Relaxed structures from a DFT study of Ga on Zr's site next to a vacancy of O in ZrO2 (P21/c)

They can include metastable forms and reference structures, such as a clean host or a free molecule. Learned potentials proposed many of the starting structures, and made any amorphous part.

A periodic cell (GaO95Zr47, charge +2, net moment 1 μB), relaxed in r2SCAN:
143
Lattice="-4.2817 -10.4501 -5.2588 4.2817 -10.4501 5.2588 -11.1779 5.2251 5.2588" pbc="T T T"
Zr -3.376 -10.235 -3.734
O -4.953 -9.094 -2.757
O -4.481 -11.782 -2.506
O -4.466 -6.55 -2.514
O -7.755 -9.526 -1.86
O -2.63 -14.811 -1.81
O -2.637 -9.573 -1.813
O -2.621 -4.345 -1.803
Zr -6.057 -10.667 -1.524
Zr -6.048 -5.445 -1.527
Zr -3.824 -13.282 -1.105
Zr -8.966 -8.056 -1.101
Zr -3.824 -8.053 -1.107
O -2.076 -17.48 -0.871
O -7.254 -12.16 -0.785
O -2.087 -12.208 -0.825
O -12.431 -6.963 -0.817
O -2.089 -6.952 -0.817
O -7.265 -6.917 -0.779
O -0.231 -19.716 -0.148
O -5.393 -14.426 -0.106
O -0.191 -14.397 -0.113
O -10.54 -9.179 -0.109
O -5.384 -9.181 -0.117
O -0.27 -9.159 -0.111
O -10.555 -3.954 -0.112
O -5.376 -3.952 -0.126
O -0.249 -3.961 -0.119
O -4.909 -11.728 0.123
O -10.087 -6.497 0.117
O -4.918 -6.492 0.118
O -3.059 -13.956 0.807
O -8.196 -8.741 0.791
O -3.056 -8.708 0.817
O -13.398 -3.463 0.825
O -8.195 -3.539 0.785
O -3.045 -3.463 0.782
Zr -1.331 -18.094 1.087
Zr -1.36 -12.863 1.1
Zr -6.495 -12.843 1.112
Zr -11.644 -7.626 1.099
Zr -6.491 -7.615 1.111
Zr -1.368 -7.57 1.096
Zr -11.654 -2.397 1.093
Zr -6.484 -2.415 1.103
Zr -1.328 -2.375 1.111
Zr -4.252 -15.465 1.536
Zr 0.901 -15.455 1.542
Zr -9.407 -10.212 1.541
Zr -4.249 -10.231 1.52
Zr 0.724 -10.198 1.451
Zr -9.412 -5.01 1.536
Zr -4.259 -4.983 1.509
Zr 0.903 -5.008 1.531
Zr -4.259 0.206 1.528
O -2.534 -16.602 1.806
O -7.691 -11.33 1.848
O -2.491 -11.313 1.814
O -12.826 -6.102 1.812
O -2.533 -6.073 1.805
O -7.677 -0.917 1.844
O -2.537 -0.896 1.836
O -7.732 -6.183 1.912
O -5.836 -14.343 2.518
O -0.669 -14.311 2.514
O -10.983 -9.099 2.523
O -5.808 -9.105 2.521
O -0.602 -9.08 2.535
O -10.987 -3.889 2.516
O -5.833 -3.887 2.509
O -0.671 -3.864 2.513
O -5.832 1.333 2.515
O -5.364 -17.021 2.733
O -5.345 -11.799 2.743
O -0.146 -11.755 2.731
O -5.35 -6.554 2.748
O -0.216 -6.55 2.747
O -10.503 -1.364 2.749
O -10.492 -11.744 2.764
O -10.505 -6.572 2.761
O -5.344 -1.346 2.754
O 1.904 -9.814 3.239
O -3.485 -14.788 3.41
O -3.475 -9.566 3.434
O -8.639 -4.303 3.422
O -3.49 -4.317 3.418
O -8.667 -14.822 3.454
O -8.61 -9.481 3.475
O -8.64 0.87 3.457
Zr -6.94 -15.904 3.734
Zr -12.071 -10.661 3.729
Zr -6.925 -10.689 3.725
Zr -12.107 -5.448 3.707
Zr -1.781 -5.419 3.726
Zr -12.075 -0.219 3.735
Zr -1.791 -10.692 3.755
Zr -6.925 -5.431 3.75
Zr -6.923 -0.229 3.755
Zr -9.855 -13.293 4.139
Zr -4.654 -8.043 4.136
Zr -9.84 -2.826 4.147
Zr -4.697 -13.302 4.154
Zr 0.497 -13.257 4.15
Zr -9.84 -8.018 4.182
Zr 0.436 -8.001 4.192
Zr -4.684 -2.827 4.161
Zr -9.863 2.392 4.174
O -8.118 -12.186 4.438
O 2.207 -12.076 4.395
O -2.945 -6.951 4.446
O -2.972 -12.183 4.452
O -8.134 -1.746 4.479
O -8.22 -6.753 4.703
O -1.112 -9.191 5.138
O -6.261 -3.955 5.137
O -6.274 -9.164 5.155
O -10.967 -11.73 5.38
O -5.783 -11.713 5.373
O -0.638 -11.73 5.373
O -10.971 -6.469 5.373
O -5.757 -6.517 5.375
O -0.599 -6.536 5.36
O -10.934 -1.277 5.383
O -5.789 -1.264 5.394
O -10.9 3.916 5.397
O 1.258 -8.799 5.965
O -3.933 -8.742 6.057
O -9.047 -3.638 6.118
O -3.932 -3.508 6.072
O -9.093 1.723 6.053
O -9.11 -8.583 6.185
Zr -7.257 -7.746 6.311
Zr -2.229 -7.628 6.377
Zr -7.341 -2.384 6.389
Zr -5.082 -10.269 6.806
Zr -5.158 -4.981 6.797
O -8.526 -11.278 7.051
O -3.456 -6.152 7.102
O -8.561 -0.896 7.085
O -6.644 -9.119 7.789
O -6.64 -3.796 7.751
O -6.618 -6.474 7.94
Ga -7.688 -5.479 9.223
